| Crystal | Symmetry | Functional | Result |
|---|---|---|---|
| Li2TaNbO6 | P4/m | GGA-PBEsol | length of lattice vector a 5.365 Å; unit-cell parameter c 3.914 Å; crystallographic density D_x 5.656 g/cm3; mean distance to the closest neighbouring atom 2.047 Å; shortest Nb–neighbor distance in the first coordination shell 1.957 Å; longest Nb–X distance (X = first-shell neighbor) 1.975 Å |
| SnC | P-6m2 | LDA | DOS within ~0.2 eV of E_F 0.467 states/eV per atom; average electron speed at the Fermi level 8.042 10⁵ m/s |